[r2SCAN meta-GGA] cadmium mercury zinc sulfide (CdHgZn₂S₄) [Cm], biaxial ε_∥ = -2.4%, (010) plane: atomic volume = 22 Å3/atom
[r2SCAN meta-GGA] NbTi₄C₂N₃ [R3m]: formation enthalpy = -1.5 eV atom⁻¹